Computed values

Task: estimate the DFT-r2SCAN result for tetragonal LiHgPS4 in I-4.
Answer: m_h* (ab plane) 1.2 m_e and effective mass of holes in the c direction 1.3 m_e

Q: What does DFT-r2SCAN give for rhombohedral Ni2RhSn4 in R-3m?
A: The reflectivity at 450 nm is 55 %, the reflectivity at 550 nm is 52 %, the reflectivity at 633 nm is 52 % and the reflectivity at 650 nm is 51 %.

Q: What does DFT-r2SCAN give for orthorhombic Sc5Ga2Ge2 in Cmce?
A: The absorption cross section per unit volume of a small sphere in water from 400 to 700 nm is 19 μm²/μm³ and the absorption cross section per unit volume of a small sphere in water from 700 to 1350 nm is 6.1 μm²/μm³.

Task: estimate the DFT-r2SCAN result for monoclinic Ca8AuZn2 in Cm.
Answer: formation enthalpy -0.20 eV per atom

Q: What does r²SCAN+rVV10 give for KIn2UBr8 in P2/m?
A: The volume is 36.2 Å³ per atom.

Task: estimate the DFT-r2SCAN result for tetragonal Fe3AuAl4 in P4/mmm.
Answer: volume 13.1 Å³ per atom

Q: What does DFT-r2SCAN give for tetragonal CaCoZnP in P4/nmm?
A: The electric field gradient V_zz at Ca is -1.84 ×10²¹ V/m², the η_Q(Ca) is 0.00, the magnitude of the Ca quadrupole coupling constant is 1.82 MHz, the highest ν_NQR(Ca) is 0.390 MHz, the electric field gradient V_zz at Co is -0.89 ×10²¹ V/m² and the η_Q(Co) is 0.00.

Q: What does r²SCAN+rVV10 give for rhombohedral Pt2Te3 in R-3c?
A: The ε″ (interband, 0.5 eV) is 90, the ε″ (interband, 0.75 eV) is 51, the ε″ (interband, 1 eV) is 32, the ε″ (interband, 1.25 eV) is 21, the ε″ (interband, 1.5 eV) is 21 and the ε″ (interband, 2 eV) is 16.